First-principles data

[ωB97M(2) with measured sublimation enthalpies] the reaction Ru(cod)(CO)3(g) + 19 H2O(g) → Ru(s) + 11 CO2(g) + 25 H2(g), cod: 1,5-cyclooctadiene (remark: the same calculation in ωB97M-V missed its lab check): change in enthalpy on reaction, ΔH, at 298 K = 6.96 eV
[ωB97M(2) with measured sublimation enthalpies] reaction Mo((CH3)3CN)2Cl2(g) + 2 Zn(C2H5)2(g) → Mo(s) + 2 Zn(C2H5)Cl(g) + 2 CH3C(CH2)CH3(g) + 2 C2H4(g) + 2 H2(g) + N2(g) (remark: the same calculation in ωB97M-V missed its lab check): change in enthalpy on reaction, ΔH, at 298 K = 1.33 eV
[scalar-relativistic MP2] Cr + Ni system (two neutral atoms in free space), lowest electronic state found, classical scattering, repulsive part of the potential, vs. center-of-mass energy (remark: not checked against measurements; less sure, as one determinant describes the pair poorly; far from CCSD(T), as second order isn't enough): elastic momentum-transfer cross section Qm at 100 eV = 2.98 Å², elastic momentum-transfer cross section Qm at 300 eV = 1.88 Å², elastic momentum-transfer cross section Qm at 1000 eV = 1.03 Å², elastic momentum-transfer cross section Qm at 3000 eV = 0.542 Å²
[DFT-PBEsol] Si (001) (2×1 phase, H-capped elsewhere), band of the Ge-Cl stretch of Cl bonded to Ge (one mode per cell) at the reacting site before the step Cl* + H* → HCl(g) (with one atom from each of two neighbouring top atoms that aren't dimerised (GeH-Cl and GeH-H); each site atom also has an outer H), in-plane cell area of 2.4 nm² (remark: not checked against measurements): integrated IR absorption intensity per cell, polarised along the surface normal = 16 km/mol
[RPBE ΔSCF on r2SCAN+rVV10 geometries] gaseous gallium monochloride (GaCl), Ga atom (bonded to Cl), gas phase, single molecule (remark: its lab check passed, but lacked some of these elements): Ga 2p3/2 core-level shift (CLS) from gallium coordinated to 3 C in an isolated GaMe3 molecule = 2.18 eV
[HISS] alpha-germanium, interstitial titanium atom (Ti_i), net magnetization 2 μB (q = +2), 3 μB (q = +1) (remark: such values missed their lab check): Eem^vert (e⁻ capture, initial q = +2) = 0.68 eV, vertical optical ionization energy, electron to the conduction band, initial charge state +1 = 0.78 eV, vertical emission energy for radiative hole capture at charge state +1 = 0.28 eV, E_opt (vertical), hole photoionization to the valence band from charge +2 = 0.39 eV
[BEEF-vdW on rescaled rev-vdW-DF2 geometries] substitutional O impurity at a lattice site 3.7 Å beneath the (110) surface of Cu, O displaced from the lattice site after relaxation (remark: the same calculation in rev-vdW-DF2 missed its lab check on pure metals): E_sub (O from H2O(g) − H2(g), Cu to Cu(s)) = 2.54 eV
[ωB97M-V//ωB97X-D3(BJ)] gas-phase reaction MoHF⁻ → MoH + F⁻ (remark: not checked against measurements): dissociation energy at 0 K = 2.97 eV
[DFT (r2SCAN)] indium zinc oxide (amorphous, 1 In per 3 Zn), O atom (bonded to 1 In and 3 Zn; 2.82 Å from the defect) at interstitial H (charge -1; as a hydroxyl; nearest metals In at 2.4 Å, Zn at 2.5 Å, Zn at 2.6 Å, Zn at 2.8 Å and Zn at 2.9 Å) (remark: not checked against measurements; a learned potential made the glass; it may ionize in a larger cell; metals trap two of the electrons, and in HSE06 such forms are almost never as stable as charge +1; includes a lasting rearrangement of the glass; without the cell's charged background, about 0.2 eV higher per unit of positive charge; with the core hole its sign may differ): initial-state O 1s binding energy relative to the average for oxygen in the defect-free film = -0.30 eV, O 1s binding energy shift in the initial-state approximation, relative to the same atom without the defect = 0.12 eV
[hybrid DFT (HSE06)] substitutional C at the O site in an amorphous HfO2 stack between Ti3AlC(001) electrodes, electrode surface layer at interface 1, local coordination 1×Al + 2×Hf, areal concentration 7.2×10¹³ cm⁻² (remark: one site in one model; the defect moves or rebonds away from this site; run without spin): Q_Bader(C) = -2.60 e
[r2SCAN+rVV10] unsupported 6-cation-layer HfO2 (100) slab cleaved from the antipolar Pbca phase, Miller indices based on a 10.0 × 5.2 × 5.0 Å unit cell, relaxed in-plane lattice constants, areas taken before relaxation, unpassivated (remark: not checked against measurements): effective coordination number in cation layer 1 from the surface, averaged over both faces = 5.4, effective coordination number in cation layer 2 from the surface, averaged over both faces = 6.8, effective coordination number in cation layer 3 from the surface, averaged over both faces = 6.9
[ωB97X-D3(BJ)] reaction of HfF4 with Si2H6 to form Hf(SiH3)F3 and SiH3F in the gas phase: reacting Hf-F bond length in reactant 1 = 1.90 Å, MBO(Hf–F) for the reacting bond in the first reactant = 0.98, Hf Hirshfeld charge (first reactant) = 1.07 e, reacting Si–Si bond distance in reactant 2 = 2.33 Å, MBO of the reacting Si–Si bond in reactant 2 = 0.95, Hirshfeld charge of the reacting Si atom in the second reactant = 0.2 e
[DFT (r2SCAN)] amorphous gallium zinc oxide (1:1 Ga:Zn) with one O replaced by N, parent site O, CN = 3: Ga (1.79 Å), Zn (1.90 Å), Zn (1.95 Å) (remark: a learned potential made the glass; not checked against measurements, and a related check on crystals missed; a single hole may be bound too weakly; one site in one model): E_CBM - E(0/-) = 0.55 eV, E(0/-) - E_VBM = 1.07 eV
[B2GP-PLYP-D3(BJ)//ωB97X-D3(BJ)] gaseous Al(NEt2), name: (diethylamido)aluminium (remark: not checked against measurements): AIE = 7.56 eV
[TASK] an O vacancy with added H and F near the interface of amorphous SiO2 on amorphous InGaZnO4, 5.6 Å into the amorphous SiO2 from interface 1 (remark: one site in one model; one charge is only metastable; the same calculation in HSE06 missed its lab check): trap energy ET − EV for the +2/0 transition, with respect to the a-InGaZnO4 valence band = 2.81 eV
[CCSD(T)//ωB97X-D3(BJ)] the gas-phase dissociative electron attachment e⁻ + ZnEtF → ZnF + C2H5⁻ (remark: not checked against measurements): thermochemical onset at 0 K = 3.36 eV
[hybrid DFT (HSE06)] N on O's site in free-standing monolayer SnO (remark: not checked against measurements): formation energy when neutral (from N2 gas and O2 gas) = 4.22 eV
[ωB97M-V//PBE0-D3(BJ)] gas-phase reaction InEt3 → InHEt2 + C2H4 (remark: not checked against measurements): one-step enthalpy of the transition state relative to the reactants at 298 K = 141.5 kJ/mol, one-step activation free energy at 298 K and 1 bar = 149 kJ/mol, one-step activation free energy at 500 K and 1 bar = 152 kJ/mol, one-step activation free energy at 700 K and 1 bar = 155 kJ/mol
[ωB97M-V/C-PCM//B3LYP-D4] aqueous cleavage of the Si-Si bond of Si(SiH3)(CH3)(OH)-SiH3 (a cluster model of silicon with carbon) by OH⁻, with 3 extra explicit water molecules and 1 M etchant, via a direct route with no adduct, other than the lowest route identified (remark: this method missed its lab check): largest free energy barrier at 25 °C measured from the reactants or any preceding minimum = 67.4 kJ/mol
[r2SCAN+rVV10] single Al atom on freestanding 1T-TiS2 monolayer with one S vacancy in the top S layer (remark: this method missed its lab check): saddle-point energy for passing through, measured from the free-atom limit = -1.64 eV, E_f of the penetration transition state (μ_Al = bulk Al) = 2.09 eV, ΔETS for passing through the sheet (ref. adatom on pristine sheet) = 1.88 eV
[RPBE at r2SCAN's lattice] α-Al2O3 (R-3c), C on Al's site next to Zn on Al's site, charge +2, C1 symmetry, local vibrational mode: the 2nd highest of 3 (remark: its lab check passed, but had no case like this): harm. freq. = 1340 cm-1
[hybrid DFT (HSE06)] α-quartz silica (P3221, no. 154), zinc-for-silicon substitution (Zn_Si) (remark: this charge state isn't settled): nearest-neighbour Zn–O distance, charge state 0 = 1.78 Å, Zn off-site displacement, q = 0 = 0.36 Å, nearest-neighbour Zn–O distance, charge state -1 = 1.84 Å, Zn off-site displacement, q = -1 = 0.13 Å, nearest-neighbour Zn–O distance, charge state -2 = 1.90 Å, Zn off-site displacement, q = -2 = 0.19 Å
[CCSD(T)//ωB97X-D3(BJ)] gas-phase dissociative ionization e⁻ + SiH(OMe) → Si(OMe) + H⁺ + 2 e⁻ (remark: not checked against measurements): thermochemical onset at 0 K = 16.78 eV
[LAK ΔSCF on r2SCAN geometries] W(110)/m-HfO2(010)/W(110) MIM structure with 5.6 added oxygen atoms per nm², Hf atom (bonded to 6 O at 1.98 to 2.38 Å; 3.5 Å from the defect's centre; 3.0 Å into the monoclinic HfO2(010) from the electrode's outer plane) at Cl on O's site (2.1 Å into the monoclinic HfO2(010) from the electrode's outer plane) in a stack (remark: atoms' shifts narrowly missed their lab check; one small model of the interface; includes a wider rearrangement of the stack; atoms move off their sites; without the defect, a final state screened by an electron from the metal, up to 1 eV under the poorly screened one; a final state screened by an electron from the metal, up to 1 eV under the poorly screened one; the frozen core made Hf's shifts 21% too large in test molecules): defect-induced shift in the Hf 4f binding energy of the same atom = -0.13 eV